Within HSE06 on r²SCAN geometries, the recoil ejection of Cl from the surface of H-covered Si(111) (one H on each first-layer Si) after incorporating 5.2 HCl units per nm² of surface (PKA: outermost Cl with 1 Cl–Si bond to the surface, direction: outward normal, cell: 1.15 nm², temperature: 0 K) (remark: the same calculation in r2SCAN missed its lab check on differences between elements' cohesive energies) is found to have a frozen-atom removal energy (to take neutral Cl far away with every atom frozen) of 4.47 eV.
Within HSE06 on r²SCAN geometries, the recoil ejection of Ge from the surface of bare Si0.5Ge0.5(100), with buckled dimers (p(2×2)) (kick along the outward normal to the Ge atom, which has 1 Ge-Ge and 2 Ge-Si bonds to the surface and lies 0.01 Å below the highest atom, 1.22 nm² cell at 0 K) (remark: not checked against measurements) is found to have a frozen-atom removal energy (to take neutral Ge far away with every atom frozen) of 5.74 eV.
The recoil ejection of NH2 from the surface of rearranged form of α-cristobalite SiO2(101) with NH2 (NH₂ launched as a whole along the outward normal, its N having 1 bond to surface Si and lying 0.89 Å below the outermost atom, 1.63 nm² surface cell, T = 0 K) was studied in r2SCAN meta-GGA (remark: not checked against measurements), where its frozen-atom removal energy (to take neutral NH2 far away with every atom frozen) equals 5.19 eV.